Calculations on GeC4Si3 (P3m1) (at 10 GPa) with DFT (PBE) yield a length of lattice vector a of 3.083 Å, a c of 10.36 Å, a ρ of 3.992 g/cc, an avg. NN distance rNN of 1.811 Å, a smallest first-neighbour distance of silicon of 1.854 Å and a maximum first-shell bond length around silicon of 1.895 Å.
With r2SCAN meta-GGA, we obtain for orthorhombic InCuAgIr (#47) ((001) plane strained biaxially by -1.5%) a length of lattice vector a of 3.776 Å, a lattice parameter b of 3.877 Å, a c of 4.233 Å, a ρ of 12.82 g/cc, an avg. NN distance rNN of 2.706 Å and a smallest first-neighbour distance of iridium of 2.706 Å.